Computed values

t-ZrO₂, argon interstitial defect
functional: DFT-HSE06
remark: a lower state may be missing; the carriers may be the host's own; a further charge may be stable; this method missed its lab check
upper limit of the stable charge-state range: 4 e

amorphous indium gallium zinc oxide with an atomic ratio of In:Ga:Zn = 1:3:2, Zn atom (neighbours O at 1.94, 2.04 and 2.07 Å; H at 1.66 Å; nearest metal Ga at 2.83 Å; 1.66 Å from the defect) at an O vacancy holding one H (charge +1; as H on metal; the missing O was bonded to 1 In, 1 Ga and 1 Zn; nearest metals Zn at 1.8 Å, In at 2.2 Å, Ga at 2.7 Å, Zn at 3.3 Å and Zn at 3.7 Å)
functional: HSE06 on r2SCAN geometries
remark: such values missed their lab check; a learned potential made the glass
C_Q(⁶⁷Zn): 21.1 MHz
EFG tensor asymmetry: 0.32

Co native oxide surface model: wurtzite CoO(0001), 5.7 OH/nm², all bridging, reaction O-H* + MoO2Cl2 → O-MoO2Cl* + HCl, 10 Pa gas pressure, 1.40 nm² cell
functional: transition-state theory on HSE06-D3(BJ)//r2SCAN+rVV10
remark: r2SCAN+rVV10 missed its lab check on sticking probabilities; a lower path may exist; a structure isn't fully relaxed; other bonds change too
log10 of the reaction probability per surface collision at 250 °C: 0.0

amorphous In-Ga-Zn oxide (In:Ga:Zn = 5:1:3), In atom (bonded to 5 O at 2.11 to 2.29 Å), defect-free, quenched sample 4
functional: r2SCAN with semicore states
remark: such values missed their lab check, which had only other elements; a learned potential made the glass
¹¹⁵In NMR quadrupolar coupling parameter C_Q: -181 MHz

amorphous indium gallium zinc oxide with an atomic ratio of In:Ga:Zn = 1:2:1, O atom (neighbours Ga at 1.86 Å (which has 4 O), Zn at 1.89 Å (5 O), Ga at 1.92 Å (3 O), Zn at 2.41 Å (5 O); 2.72 Å from the defect) at an O vacancy (charge +1; the missing O was bonded to 2 Ga and 1 Zn; nearest metals Ga at 1.6 Å, Zn at 2.6 Å, Ga at 2.7 Å, Ga at 2.9 Å and Ga at 3.1 Å)
functional: LAK on r2SCAN geometries
remark: a learned potential made the glass; this form is never the stable one in HSE06
integrated s spin density within the atom's PAW sphere: 0.008 electrons
p component of the local spin magnetization in the PAW sphere: 0.056 electrons

Cl at the Ir/β-Si₃N₄ coincidence phase boundary, (111) plane of Ir against (0001) plane of β-Si₃N₄, solute coverage 1 atom per 1.60 nm², 25:3 coincidence cell, 30° rotation, Si₃N₄ strained 3.2% and 3.2%
functional: RPBE
remark: not checked against measurements; an idealized interface, with no sites tried inside the Si3N4
energy change on moving the solute from a substitutional site in bulk Ir to the most stable segregation site: -3.77 eV

V_O in a-In-Zn-O (In:Zn = 1:2), 156-atom supercell, sample 3, EF at the CBM, referenced to ½O₂
functional: DD-PBE0
remark: a learned potential made the glass; not checked against measurements
combined formation (lowest) and long-range migration energy, E_f + Eb, in the +2 charge state: 3.33 eV

fcc Cu symmetric tilt Σ5 (310)/[001] GB with F solute, areal solute density 1/0.81 nm⁻²
functional: DFT-PBEsol
remark: only its sign in r2SCAN was checked against measurements
Rice-Wang change in work of separation per solute atom, solute at its most stable site on either fracture surface (negative if embrittling): -1.81 eV

the gas-phase dissociative electron attachment e⁻ + Mg(OMe) → Mg + OCH3⁻
functional: r2SCAN-D4//ωB97X-D3(BJ)
remark: not checked against measurements
thermochemical threshold Eth(0 K): 1.18 eV

one Au atom on an unsupported 1H-MoS₂ monolayer in which a single Mo is replaced with Nb
functional: rev-vdW-DF2 on r2SCAN+rVV10 geometries
remark: the same calculation in r2SCAN+rVV10 missed its lab check
E_sheet + E_free atom − E_sheet+atom at the most stable site: 1.72 eV
energy of the transition state for crossing the sheet, with the free atom as zero: 4.41 eV
energy of the most strongly bound site measured from the adatom state on the pristine sheet: -0.83 eV
energy at the top of the pass-through path measured from the adatom state on the pristine monolayer: 5.30 eV

amorphous HfO2 with 6.7 OH per nm², reaction O-H* + Hf(MeCp)2Me(OMe) → O-Hf(MeCp)2(OMe)* + CH4 (Hf(MeCp)2Me(OMe) = methoxo(methyl)bis(methylcyclopentadienyl)hafnium) at a full inhibitor layer of (dimethylamino)trimethylsilane (bound by SiMe3(NMe2) + H* → SiC3H9* + C2H7N; 2.5 per nm²), 1.19 nm² cell
functional: r2SCAN+rVV10
remark: a spectator ligand has slipped on or left its metal; one patch of a glass that a learned potential made
reacting H-C distance at the transition state: 1.50 Å
reacting Hf-O distance at the transition state: 2.14 Å
reacting O-H distance at the transition state: 1.15 Å
reacting Hf-C distance at the transition state: 2.49 Å

substitutional CH on the S site in freestanding single-layer 1T-HfS₂
functional: DFT-HSE06
remark: one charge is never the lowest in HSE06 (negative U); such values missed their lab check
(+/0) thermodynamic transition level above the valence band edge: 1.23 eV
(+/0) thermodynamic transition level below the conduction band edge: 0.95 eV
ε(+1/0) vs. vacuum: -5.83 eV

overall ALD reaction Mo(CH₂CHCH₂)₄(g) + 12 O₂(g) → Mo(s) + 12 CO₂(g) + 10 H₂(g)
functional: rev-vdW-DF2
remark: this method missed its lab check, putting depositions too far uphill
electronic reaction energy ΔEr: -47.84 eV
ΔG_rxn (200 °C, each gas at 1 bar): -54.41 eV
ΔG_rxn (300 °C, each gas at 1 bar): -55.47 eV
ΔG_rxn (400 °C, each gas at 1 bar): -56.56 eV

gas-phase dissociative electron attachment e⁻ + Si(O)MeCl → SiMeCl + O⁻
functional: CCSD(T)//ωB97X-D3(BJ)
remark: not checked against measurements
thermochemical threshold Eth(0 K): 4.72 eV

amorphous indium gallium zinc oxide with an atomic ratio of In:Ga:Zn = 3:1:2, O atom (bonded to 1 In, 1 Ga and 2 Zn at 1.85 to 2.43 Å), pristine, quenched model 3
functional: DFT-r2SCAN
remark: such values missed their lab check; a learned potential made the glass
C_Q(¹⁷O): -3.79 MHz
EFG tensor asymmetry: 0.62

HfF4(100) with one added HfF4 unit, reaction Hf* + 4 F* + 4 HCl(g) → HfCl4(g) + 4 HF(g) at the added Hf atom (originally bonded to 6 F), 1.52 nm² cell
functional: RPBE//r2SCAN+rVV10
remark: r2SCAN+rVV10 missed its lab check on which materials etch
net reaction energy per atom removed: 0.77 eV

Cu_5 on clean rutile TiO₂(110), unreacted on the surface
functional: rev-vdW-DF2
remark: the same calculation in r2SCAN+rVV10 missed its lab check; depends on the slab's thickness
energy of the heaped or upright form less the flat-lying form: 0.58 eV

amorphous indium gallium zinc oxide with an atomic ratio of In:Ga:Zn = 2:1:2, O atom (bonded to 2 In and 2 Zn; 3.92 Å from the defect) at interstitial H (charge +1; as a hydroxyl; nearest metals Ga at 2.4 Å, In at 2.4 Å, In at 2.7 Å, Zn at 2.8 Å and Zn at 3.0 Å)
functional: LAK on r2SCAN geometries
remark: such values missed their lab check; a learned potential made the glass
C_Q(¹⁷O): -3.35 MHz

dimerized Si(100) (2×1) fully covered by OH/H pairs, one per dimer, with the OH groups in line along one side of the row, B atom (bonded to 3 H, and to O of the surface) of intact adsorbed BH3, adsorbed at a surface density of 0.85 × 10¹⁴ per cm²
functional: HSE06 ΔSCF on r2SCAN+rVV10 geometries
remark: its lab check passed, but had no case like this
B 1s XPS binding energy referred to the vacuum level of the surface before adsorption and calibrated to a single measured peak: 193.32 eV

dissociative (e,2e) reaction of gas-phase TaO(OH) leading to neutral Ta(OH) and the O⁺ ion
functional: ωB97M-V//ωB97X-D3(BJ)
remark: not checked against measurements; spin-contaminated
thermochemical threshold Eth(0 K): 21.78 eV

α-quartz SiO₂, oxygen-zirconium pair (Oᵢ–Zr_Si), charge +2, spin 1, about C1 symmetry, nucleus: Zr with 5 O at 1.89 to 2.36 Å, part of the defect, 3.45 Å from the atom with the most spin
functional: DD-PBE0 on HSE06 geometries
remark: the sign means little, as η is near 1
⁹¹Zr nuclear quadrupole coupling constant (NQCC): 31.3 MHz

the Σ9 (111)/(-1-15)[1-10] asymmetric tilt grain boundary in rock-salt TiC
functional: DFT-PBEsol
remark: not checked against measurements
grain boundary energy: 2.156 J m-2

zb-Al₀.₆₇Sc₀.₃₃N:Y with Y on 4.17% of cation sites, fully relaxed Al₃₀Sc₁₆Y₂N₄₈ supercell, one special quasi-random structure
functional: DFT-r2SCAN
remark: not checked against measurements
a: 4.574 Å

initially bare Al(100), after adsorbing 6.3 O per nm², reaction O(g) → O(surface), 1.27 nm² cell
functional: rev-vdW-DF2//r2SCAN+rVV10
remark: r2SCAN+rVV10 missed its lab check; a rebuilt layer, which a real surface needn't reach
coverage-averaged reaction energy, 0 → this coverage: -7.80 eV